Computed values

r²SCAN+rVV10 gives MnMo$_{2}$S$_{4}$ [C2/m] a ρ$_{calc}$ of 5.28 g/cm³, a signed distance to the hull of all other phases (positive above) of 24 meV atom⁻¹ and a cohesive energy per atom of 4.88 eV per atom.
DFT (r2SCAN) predicts that MoMn$_{3}$B$_{4}$(100) surface [Pm] has a surface formation energy of 2.86 J/m^2.
hybrid DFT (HSE06) predicts that NaY4Cu3W8O32 [C2] has a theoretical electronic band gap of 2.53 eV.
derived from HSE06, and from the study of doping limits (r²SCAN, against HSE06's band edges) predicts that LiCaSb [Pnma] has an energy difference between the n-type and p-type doping limits of 2.64 eV.
r²SCAN+rVV10 predicts that HgZr(AsO$_{4}$)$_{2}$ [C2/m] has an elongation of the Wulff shape of 1.08, a Wulff shape flatness of 1.71, a proportion of the equilibrium particle surface occupied by the dominant facet type of 28 %, a ⟨γ⟩_Wulff of 0.75 J/m^2, an E$_{f}$ of a 5 nm nanoparticle of -1.734 eV per atom and an ECS sphericity of 0.87.
hybrid DFT (HSE06) predicts that Mg3Hg2Se5 [C2] has a theoretical minimum vertical gap between the valence and conduction bands of 1.99 eV and a theoretical electronic band gap E$_{g}$ with SOC included of 1.88 eV.
G0W0 with spin-orbit coupling predicts that Ga$_{4}$SnSb$_{2}$Te [I$\bar{4}$] has a theoretical electronic band gap of 0.44 eV.
r²SCAN+rVV10 predicts that NiBi3 [Pnma] has a ρ$_{calc}$ of 10.90 g/cm³, a signed distance to the hull of all other phases (positive above) of 13 meV atom⁻¹, a cohesive energy per atom of 3.13 eV per atom and a total DOS at the Fermi energy of 0.46 per eV per atom. In experiments on it, the density is 10.9 g/cm³ (single crystal, X-ray density, X-ray diffraction).
DFT (r2SCAN) predicts that MnTaO$_{4}$(111) surface [P$\bar{1}$] has a VBM depth below vacuum of 6.31 eV.
DFT (r2SCAN) predicts that Sr$_{5}$Nb$_{5}$O$_{17}$ [Pnnm] has a theoretical electronic band gap of 0.00 eV.
DFT (r2SCAN) gives Y3Zr4N8 [C2/m] a B$_{0}$ of 195 GPa.
DFT (r2SCAN) predicts that BaMg$_{6}$Ag$_{4}$ [P$\bar{6}$m2] has a cell volume per atom of 22.8 Å³ per atom.
DFT (r2SCAN) predicts that Ca$_{2}$Pt$_{9}$Ge$_{3}$ [C2/c] has a net spin moment of 0.00 Bohr magnetons per atom.
DFT (r2SCAN) predicts that Co$_{3}$Be$_{5}$(100) surface [Cmmm] (spin-restricted) has a work function Φ of 4.59 eV.
DFT (r2SCAN) gives Ca$_{4}$Hf$_{4}$O$_{11}$ [Pm] a cell volume per atom of 13.4 Å³ per atom.
DFT (r2SCAN) predicts that Ti6SnBi [Pm-3] has a G of 57 GPa and a modulus of elasticity in tension of 145 GPa.